Q: What does r2SCAN+rVV10 give for rhombohedral VTaO₄ (space group R-3m, No. 166)?
A: The net spin moment is 0.33 Bohr magnetons per atom.